{"formula": "Hg2SeTe", "sg": "R3m, No. 160", "xc": "PBEsol", "remark": "doubtful", "polycrystalline shear modulus in the Voigt-Reuss-Hill approximation [GPa]": 13.02, "isotropic Young's modulus in the Voigt–Reuss–Hill (VRH) scheme [GPa]": 35.68, "C11 [GPa]": 67.27, "C12 [GPa]": 36.68, "C13 [GPa]": 32.38, "C33 [GPa]": 74.47}
{"formula": "SiSn", "sg": "R3m", "case": "-3% biaxial strain in the (0001) plane, other dimensions held", "xc": "PBEsol", "m_h* (harmonic average over directions) [m0]": 0.138, "strain energy per atom [meV atom⁻¹]": 25.56, "average in-plane stress (tensile positive) [GPa]": -5.397}
{"formula": "HfTaMoC3", "sg": "P3m1", "xc": "r2SCAN", "lattice constant a [Å]": 3.180, "c-axis length [Å]": 7.716, "crystal density [g/cm3]": 12.08, "average nearest-neighbor distance ⟨d_NN⟩ [Å]": 2.226}
{"formula": "Sn4SSe2Te", "sg": "Pmmm", "xc": "LDA", "K_0 [GPa]": 58}
{"formula": "Fe5Rh4Ir", "sg": "P4/m, No. 83", "xc": "PBEsol", "density of states within about 0.2 eV of the Fermi energy [states/eV per atom]": 1.027, "electron spin polarization in an energy window around E_F [%]": -72.54, "highest spin magnetic moment among all atomic sites [μB]": 3.231}
{"formula": "Mg4SnSiO8", "sg": "F-43m", "case": "+3% biaxial strain in the (001) plane, other dimensions held", "xc": "PBE", "remark": "without LO-TO splitting", "highest phonon wavenumber at q = 0 (without LO–TO splitting) [cm⁻¹]": 701}
{"formula": "InGa2AlP4", "sg": "Cm", "xc": "HSE06@PBE", "calculated smallest valence-to-conduction band gap at the same k-point [eV]": 2.096}
{"formula": "Ta4Mo2RuCo", "sg": "R-3m, No. 166", "case": "+1% (0001) biaxial strain", "xc": "PBE", "density of states within about 0.2 eV of the Fermi energy [states/eV per atom]": 0.450, "electron spin polarization in an energy window around E_F [%]": 45.04, "highest spin magnetic moment among all atomic sites [μB]": 1.102}
{"formula": "TiTa", "sg": "P-3m1, No. 164", "xc": "SCAN", "density of states within about 0.2 eV of the Fermi energy [states/eV per atom]": 1.294, "mean magnitude of the group velocity on the Fermi surface [10⁵ m/s]": 3.135}
{"formula": "CsCl-type RuSi", "sg": "Pm-3m, No. 221", "xc": "PBE", "K_0 [GPa]": 255}
{"formula": "MgCu4O5", "sg": "P63mc, No. 186", "xc": "PBEsol", "remark": "doubtful", "density of states within about 0.4 eV of the Fermi energy [states/eV per atom]": 0.919, "electron spin polarization in an energy window around E_F [%]": -1.25}
{"formula": "WSiC2", "sg": "P63mc", "xc": "MACE-MPA-0 (machine-learned potential)", "atomic volume [Å³/atom]": 11.5}
{"formula": "V3Mn3Sn2", "sg": "Amm2, No. 38", "case": "+0.8% (001) biaxial strain", "xc": "PBEsol", "density of states within about 0.2 eV of the Fermi energy [states/eV per atom]": 0.871, "electron spin polarization in an energy window around E_F [%]": 21.91, "highest spin magnetic moment among all atomic sites [μB]": 1.481, "strain energy per atom [meV atom⁻¹]": 1.040, "average in-plane stress (tensile positive) [GPa]": 1.732}
{"formula": "MgCdHgTe3", "sg": "P3m1", "xc": "r2SCAN", "K_0 [GPa]": 39}
{"formula": "NaCl-type SnAs", "xc": "PBEsol", "atomic volume [Å³/atom]": 23.3}
{"formula": "CuPt-ordered GaAlAs2", "case": "at p = 2 GPa", "xc": "PBE0@PBE", "calculated smallest valence-to-conduction band gap at the same k-point [eV]": 2.420}